Simulation summary

According to GGA-PBEsol, interstitial S at the 1/2⟨111⟩ 71° mixed dislocation in cubic W in Im-3m (Burgers vector 1/2⟨111⟩, line along ⟨111⟩, glide plane (110), one defect per 8.2 Å of line) (remark: the same calculation in r2SCAN missed its lab check) has a binding energy to the dislocation (positive if they attract) of 6.20 eV. At the HSE06 on r2SCAN geometries level, Ge on Ga's site at the threading mixed (a+c) dislocation in hexagonal GaN in P63mc (Burgers vector 1/3⟨11-23⟩, line along [0001], glide plane (1-100), lowest core structure found, one defect per 10.4 Å of line) (remark: the same calculation in r2SCAN missed its lab check in Si; may not be converged with the cell's size; the clean core glided as it trapped holes) shows a binding energy to the dislocation (positive if they attract, Fermi level 1 eV above the valence band) of 0.72 eV and a binding energy to the dislocation (positive if they attract, Fermi level 2.79 eV above the valence band) of 1.40 eV. At the GGA-PBEsol level, interstitial He at the 1/2⟨111⟩ edge dislocation in cubic Mo in Im-3m (Burgers vector 1/2⟨111⟩, line along ⟨112⟩, glide plane (110), one defect per 7.7 Å of line) (remark: the same calculation in r2SCAN missed its lab check in other metals) shows a binding energy to the dislocation (positive if they attract) of 2.18 eV. At the HSE06 on r2SCAN geometries level, interstitial Li at the 30° Shockley partial in cubic Ge in Fd-3m (Burgers vector 1/6⟨112⟩, line along ⟨110⟩, glide plane (111), core structure: glide set, with its core atoms paired along the line, one defect per 16.1 Å of line) (remark: the same calculation in r2SCAN missed its lab check in Si; an electronic state is unsure) shows a binding energy to the dislocation (positive if they attract, charge +1) of 0.34 eV. According to r²SCAN, Ga on As's site at the As core of the 90° Shockley partial in cubic GaAs in F-43m (Burgers vector 1/6⟨112⟩, line along ⟨110⟩, glide plane (111), core structure: glide set, with the double-period reconstruction, one defect per 16.0 Å of line) (remark: this method missed its lab check in Si; includes the potential of a charged line, which depends on the cell) has a binding energy to the dislocation (positive if they attract, Fermi level 0.2 eV above the valence band) of 1.67 eV and a binding energy to the dislocation (positive if they attract, Fermi level 0.82 eV above the valence band) of 1.87 eV. At the dielectric-dependent r2SCAN hybrid on r2SCAN geometries level, Ti on Si's site at the Lomer edge dislocation in cubic Si in Fd-3m (Burgers vector 1/2⟨110⟩, line along ⟨110⟩, glide plane (001), core structure: 5/7 ring, one defect per 15.4 Å of line) (remark: the same calculation in r2SCAN missed its lab check; the crystal between the cell's cores is strongly sheared) shows a binding energy to the dislocation (positive if they attract, charge 0) of 1.27 eV. According to GGA-PBEsol, Ag on Nb's site at the 1/2⟨111⟩ edge dislocation in Nb in Im-3m (Burgers vector 1/2⟨111⟩, line along ⟨112⟩, glide plane (110), one defect per 8.0 Å of line) (remark: the same calculation in r2SCAN missed its lab check in other metals) has a binding energy to the dislocation (positive if they attract) of 0.07 eV. According to dielectric-dependent r2SCAN hybrid on r2SCAN geometries, Fe on Al's site at the threading screw (c-type) dislocation in hexagonal AlN in P63mc (Burgers vector [0001], line along [0001], lowest core structure found, one defect per 10.0 Å of line) (remark: the same calculation in r2SCAN missed its lab check in Si) has a binding energy to the dislocation (positive if they attract, charge 0) of 1.04 eV. According to r2SCAN on PBEsol geometries, interstitial H at the basal ⟨a⟩ edge dislocation in Ru in P63/mmc (Burgers vector 1/3⟨11-20⟩, line along ⟨1-100⟩, glide plane (0001), one defect per 9.3 Å of line) (remark: this method missed its lab check in other metals) has a binding energy to the dislocation (positive if they attract) of 0.47 eV. At the r2SCAN on PBEsol geometries level, Ga on Cu's site at the 1/2⟨110⟩ edge dislocation in cubic Cu in Fm-3m (Burgers vector 1/2⟨110⟩, line along ⟨112⟩, glide plane (111), one defect per 8.7 Å of line) (remark: this method missed its lab check) shows a binding energy to the dislocation (positive if they attract) of 0.12 eV. According to RPBE on PBEsol geometries, Ni on Al's site at the 1/2⟨110⟩ edge dislocation in cubic Al in Fm-3m (Burgers vector 1/2⟨110⟩, line along ⟨112⟩, glide plane (111), one defect per 9.8 Å of line) (remark: the same calculation in r2SCAN missed its lab check) has a binding energy to the dislocation (positive if they attract) of 0.30 eV. According to r2SCAN on PBEsol geometries, Ga on Ir's site at the 1/2⟨110⟩ 60° dislocation in Ir in Fm-3m (Burgers vector 1/2⟨110⟩, line along ⟨110⟩, glide plane (111), one defect per 8.1 Å of line) (remark: this method missed its lab check in other metals) has a binding energy to the dislocation (positive if they attract) of 0.57 eV. According to r2SCAN on PBEsol geometries, interstitial C at the 1/2⟨111⟩ edge dislocation in Ta in Im-3m (Burgers vector 1/2⟨111⟩, line along ⟨112⟩, glide plane (110), one defect per 8.0 Å of line) (remark: this method missed its lab check) has a binding energy to the dislocation (positive if they attract) of 0.45 eV. At the HSE06 on r2SCAN geometries level, Si on In's site at the In core of the 90° Shockley partial in cubic InP in F-43m (Burgers vector 1/6⟨112⟩, line along ⟨110⟩, glide plane (111), core structure: glide set, with the double-period reconstruction, one defect per 16.7 Å of line) (remark: the same calculation in r2SCAN missed its lab check in Si; includes the potential of a charged line, which depends on the cell) shows a binding energy to the dislocation (positive if they attract, Fermi level 0.82 eV above the valence band) of 0.72 eV and a binding energy to the dislocation (positive if they attract, Fermi level 1.35 eV above the valence band) of 0.72 eV. According to r²SCAN, P on Si's site at the C core of the basal 90° Shockley partial in hexagonal SiC in P63mc (4H polytype, Burgers vector 1/3⟨1-100⟩, line along ⟨11-20⟩, glide plane (0001), core structure: glide set, with the double-period reconstruction, one defect per 12.3 Å of line) (remark: this method missed its lab check in Si) has a binding energy to the dislocation (positive if they attract, Fermi level 0.48 eV above the valence band) of 0.34 eV and a binding energy to the dislocation (positive if they attract, Fermi level 2.4 eV above the valence band) of 0.92 eV. According to GGA-PBEsol, interstitial S at the 1/2⟨110⟩ 60° dislocation in cubic Rh in Fm-3m (Burgers vector 1/2⟨110⟩, line along ⟨110⟩, glide plane (111), one defect per 8.0 Å of line) (remark: the same calculation in r2SCAN missed its lab check in other metals) has a binding energy to the dislocation (positive if they attract) of 2.09 eV.